{"formula": "tetragonal MgF₂", "case": "indium-for-magnesium substitution, 1 in 8", "experiment": "undoped MgF2 (P42/mnm): band gap 12.2 eV", "xc": "HSE06", "remark": "doubtful: a missing or small moment may come from starting with too little spin, or none", "calculated largest spacing between adjacent energy levels near the Fermi level [eV]": 6.268, "calculated E_gap (HOMO-LUMO) [eV]": 0.000, "net μ_spin per cell [Bohr magnetons]": 0.000, "largest local magnetic moment (spin contribution) [Bohr magnetons]": 0.000}
{"formula": "PbSbO₂Cl", "sg": "Cmcm", "case": "copper-for-lead substitution, 1 in 6", "xc": "r²SCAN", "remark": "doubtful", "calculated largest spacing between adjacent energy levels near the Fermi level [eV]": 1.411}
{"formula": "Cd3HgZnSe5", "sg": "Cm", "case": "neutral Zn vacancy, 40-atom cell", "xc": "PBEsol", "remark": "doubtful: it relaxed to a cell whose proportions differ from the given one's by over 8%", "calculated largest spacing between adjacent energy levels near the Fermi level [eV]": 0.375, "calculated E_gap (HOMO-LUMO) [eV]": 0.000}
{"formula": "GaAl4As5", "sg": "Cm", "case": "Pb substituting for Al (site 4 of 4), 1 in 20", "xc": "HSE06", "calculated largest spacing between adjacent energy levels near the Fermi level [eV]": 1.260, "calculated E_gap (HOMO-LUMO) [eV]": 0.373, "net μ_spin per cell [Bohr magnetons]": 1, "largest local magnetic moment (spin contribution) [Bohr magnetons]": 0.091}
{"formula": "indium gallium nitride (InGa₂N₃)", "sg": "I4̄m2", "case": "germanium-for-gallium substitution, under +2% of biaxial strain in the (001) plane (on the ordered crystal's own axes), 1 in 10", "xc": "r²SCAN", "calculated largest spacing between adjacent energy levels near the Fermi level [eV]": 0.908, "calculated E_gap (HOMO-LUMO) [eV]": 0.000}
{"formula": "cadmium magnesium sulfide (CdMgS₂)", "sg": "P3m1", "xc": "r2SCANh", "calculated largest spacing between adjacent energy levels near the Fermi level [eV]": 3.191, "calculated E_gap (HOMO-LUMO) [eV]": 3.191}
{"formula": "ReNCl4", "sg": "I4", "case": "neutral Cl vacancy, 24-atom cell", "xc": "HSE06", "calculated largest spacing between adjacent energy levels near the Fermi level [eV]": 1.416, "calculated E_gap (HOMO-LUMO) [eV]": 0.173, "net μ_spin per cell [Bohr magnetons]": 1, "largest local magnetic moment (spin contribution) [Bohr magnetons]": 0.785}
{"formula": "gallium sulfide (GaS)", "case": "indium-for-gallium substitution in a sheet, 1 in 18", "xc": "PBE", "calculated largest spacing between adjacent energy levels near the Fermi level [eV]": 2.234, "calculated E_gap (HOMO-LUMO) [eV]": 2.234}
{"formula": "alpha-LiAlO₂", "sg": "R3̄m", "xc": "PBE", "calculated largest spacing between adjacent energy levels near the Fermi level [eV]": 6.420, "calculated E_gap (HOMO-LUMO) [eV]": 6.420}
{"formula": "indium aluminum nitride (In₂AlN₃)", "sg": "P3m1", "case": "carbon-for-nitrogen substitution (site 1 of 6), 1 in 18", "xc": "LDA", "remark": "doubtful: the moment doesn't fit the electron count, so bands are partly filled on this k-mesh", "calculated largest spacing between adjacent energy levels near the Fermi level [eV]": 0.419, "calculated E_gap (HOMO-LUMO) [eV]": 0.000}
{"formula": "Al₂PAs", "sg": "R3m", "case": "mercury-for-aluminum substitution (next to 1 As and 3 P), under +4.5% of biaxial strain in the (0001) plane ({111} on the underlying cubic axes), 1 in 14", "xc": "PBEsol", "calculated largest spacing between adjacent energy levels near the Fermi level [eV]": 1.055, "calculated E_gap (HOMO-LUMO) [eV]": 0.000}
{"formula": "BC8 C", "experiment": "C (diamond, Fd-3m): band gap 5.3 eV (298 K)", "xc": "SCAN", "calculated largest spacing between adjacent energy levels near the Fermi level [eV]": 2.816, "calculated E_gap (HOMO-LUMO) [eV]": 2.816}
{"formula": "Hf₂N₂S", "sg": "P3̄m1", "xc": "HSE06", "calculated largest spacing between adjacent energy levels near the Fermi level [eV]": 1.732, "calculated E_gap (HOMO-LUMO) [eV]": 1.732}
{"formula": "Li₃PS₂Se₂", "sg": "Fmm2", "xc": "r²SCAN", "calculated largest spacing between adjacent energy levels near the Fermi level [eV]": 2.603, "calculated E_gap (HOMO-LUMO) [eV]": 2.603}
{"formula": "C₃Si", "sg": "P4̄m2", "case": "under +1% of biaxial strain in the (001) plane", "xc": "MS2", "calculated largest spacing between adjacent energy levels near the Fermi level [eV]": 1.829, "calculated E_gap (HOMO-LUMO) [eV]": 1.829}
{"formula": "tungsten telluride (WTe₂)", "case": "tantalum-for-tungsten substitution in a sheet, 14.3% Ta", "xc": "HSE06", "remark": "doubtful: the moment doesn't fit the electron count, so bands are partly filled on this k-mesh", "calculated largest spacing between adjacent energy levels near the Fermi level [eV]": 1.306, "calculated E_gap (HOMO-LUMO) [eV]": 0.000, "net μ_spin per cell [Bohr magnetons]": 0.500, "largest local magnetic moment (spin contribution) [Bohr magnetons]": 0.062}
{"formula": "Mo₄SSe₇", "sg": "Pm", "xc": "PBE0@PBE", "calculated largest spacing between adjacent energy levels near the Fermi level [eV]": 1.828, "calculated E_gap (HOMO-LUMO) [eV]": 1.828}
{"formula": "magnesium cadmium telluride (MgCdTe₂)", "sg": "P4̄m2", "case": "selenium-for-tellurium substitution, 1 in 16", "xc": "PBE", "calculated largest spacing between adjacent energy levels near the Fermi level [eV]": 1.337, "calculated E_gap (HOMO-LUMO) [eV]": 1.337}
{"formula": "Na2HgO2", "sg": "I4/mmm", "xc": "PBE+D4", "calculated largest spacing between adjacent energy levels near the Fermi level [eV]": 1.673, "calculated E_gap (HOMO-LUMO) [eV]": 1.673}
{"formula": "InGa3Se3S", "sg": "P3m1", "case": "P substituting for Se (site 1 of 3), 1 in 12", "xc": "vdW-DF-cx", "remark": "doubtful: the moment doesn't fit the electron count, so bands are partly filled on this k-mesh", "calculated largest spacing between adjacent energy levels near the Fermi level [eV]": 0.466, "calculated E_gap (HOMO-LUMO) [eV]": 0.000}
{"formula": "Ni₂GeO₄", "sg": "I4₁/amd", "case": "aluminum-for-germanium substitution, 1 in 4", "xc": "PBEsol", "calculated largest spacing between adjacent energy levels near the Fermi level [eV]": 0.252, "calculated E_gap (HOMO-LUMO) [eV]": 0.000}
{"formula": "MgMnSeTe", "sg": "Pm", "case": "copper-for-manganese substitution, 1 in 8", "xc": "RPBE", "remark": "doubtful: the moment doesn't fit the electron count, so bands are partly filled on this k-mesh", "calculated largest spacing between adjacent energy levels near the Fermi level [eV]": 0.328, "calculated E_gap (HOMO-LUMO) [eV]": 0.000}
{"formula": "InGaAlN3", "sg": "P3m1", "case": "C substituting for N (next to 1 Al and 3 Ga), 5.56% C", "xc": "HSE06", "remark": "doubtful: the k-mesh, or the interpolation on it, may be too coarse", "calculated largest spacing between adjacent energy levels near the Fermi level [eV]": 1.663, "net μ_spin per cell [Bohr magnetons]": 0.000, "largest local magnetic moment (spin contribution) [Bohr magnetons]": 0.069}
{"formula": "indium aluminum nitride (InAl₂N₃)", "sg": "Cmc2₁", "case": "neutral vacant nitrogen site (next to 3 Al and 1 In), 24-atom cell", "xc": "PBEsol", "remark": "doubtful: it relaxed to a cell whose proportions differ from the given one's by over 8%", "calculated largest spacing between adjacent energy levels near the Fermi level [eV]": 1.424, "calculated E_gap (HOMO-LUMO) [eV]": 0.000}
{"formula": "Si5GeN8", "sg": "Pm", "xc": "PBE0@PBE", "calculated largest spacing between adjacent energy levels near the Fermi level [eV]": 6.238, "calculated E_gap (HOMO-LUMO) [eV]": 6.238}
{"formula": "Zr3Ge3N8", "sg": "R3", "xc": "HSE06@PBE", "calculated largest spacing between adjacent energy levels near the Fermi level [eV]": 3.412, "calculated E_gap (HOMO-LUMO) [eV]": 3.412}
{"formula": "zirconium titanium oxide (ZrTi₃O₈)", "sg": "Cm", "case": "neutral hydrogen at an interstitial site, 36-atom cell", "xc": "vdW-DF-C09", "calculated largest spacing between adjacent energy levels near the Fermi level [eV]": 2.594, "calculated E_gap (HOMO-LUMO) [eV]": 0.000}
{"formula": "indium aluminum nitride (InAl₃N₄)", "sg": "Cm", "case": "neutral vacant aluminum site (site 1 of 3), 32-atom cell", "xc": "PBEsol", "remark": "doubtful: the moment doesn't fit the electron count, so bands are partly filled on this k-mesh", "calculated largest spacing between adjacent energy levels near the Fermi level [eV]": 0.959, "calculated E_gap (HOMO-LUMO) [eV]": 0.000}
{"formula": "gallium aluminum arsenide (GaAl₆As₇)", "sg": "Cm", "xc": "HSE06@PBE", "calculated largest spacing between adjacent energy levels near the Fermi level [eV]": 1.925, "calculated E_gap (HOMO-LUMO) [eV]": 1.925}
{"formula": "As₂PN₅", "sg": "Cm", "xc": "r²SCAN", "calculated largest spacing between adjacent energy levels near the Fermi level [eV]": 2.471, "calculated E_gap (HOMO-LUMO) [eV]": 2.471}
{"formula": "indium gallium selenide (In₅GaSe₆)", "case": "neutral gallium on the selenium site (site 5 of 6) in a sheet, 36-atom cell", "xc": "HSE06", "calculated largest spacing between adjacent energy levels near the Fermi level [eV]": 0.737, "net μ_spin per cell [Bohr magnetons]": 1, "largest local magnetic moment (spin contribution) [Bohr magnetons]": 0.173}
{"formula": "calcium lead fluoride (Ca₃PbF₈)", "sg": "P4/mmm", "xc": "HSE03", "calculated largest spacing between adjacent energy levels near the Fermi level [eV]": 5.804, "calculated E_gap (HOMO-LUMO) [eV]": 5.804}